cubic Ag₃AsO₄ (P-43n, No. 218) was studied in self-consistent phonons (a learned potential corrected by r2SCAN, on DFT's structure as the potential relaxed it when warm), where its anharmonicity σ at 600 K by SCPH in a potential corrected to r2SCAN equals 0.39.